Simulation summary

Formula  Case  Functional  Remark  Shortest bond from adsorbate F to surface Si [Å]
atomic F adsorbed on dried amorphous SiO2, with strained, exposed Si and 1.4 free OH per nm²  adsorbate loading of 0.69 per nm²  r2SCAN+rVV10  one small patch, and a learned potential made the glass; the surface is metastable, as it has a lower form  1.58
atomic F adsorbed on Si(111), with one OH on each top Si atom  coverage 0.87 per nm²  r2SCAN+rVV10  an idealized termination; a bond of the surface opens  1.62